Computed values

## BaSrCrO4 in P21/m, (100) surface, 11.1 Å film
HSE results
magnetization M: 0.29 Bohr magnetons per atom

## Ca3Zn5Ru2O12 in R32
PBEsol+DMFT results
largest long-lived d-shell local moment in the paramagnetic state: 1.688 μ_B
max. d-shell μ_inst: 2.042 μ_B

## Ti6Nb3FeCo2 in Cmmm, #65
PET-OMat-S (machine-learned potential) results
polycrystalline transverse sound velocity: 2.585 km/s
Debye temperature from elastic wave velocities: 348.6 K

## Ru3Pt2Ag (0 1 0) in Cm, #8, 8.1 Å film
HSE results
computed E_gap: 0.00 eV

## TaW3S3Se5 in Cm, #8, neutral Se monovacancy (site 1 of 5), 24-atom cell
r2SCAN+rVV10 results
density of electronic states g(E) within roughly 0.4 eV on either side of the Fermi level: 0.323 states/eV per atom

## TiHfCN in Pmm2, #25
r2SCAN+SOC results
density of electronic states g(E) within roughly 0.4 eV on either side of the Fermi level: 0.272 states/eV per atom

## SrRuPF in P4/nmm
SG4 results
density of electronic states g(E) within roughly 0.2 eV on either side of the Fermi level: 0.300 states/eV per atom

## Gd3InO6 in Cmc21
HSE results
computed largest gap near EF: 3.980 eV
computed HOMO-LUMO gap: 3.980 eV
maximum site-projected spin moment: 6.941 μ_B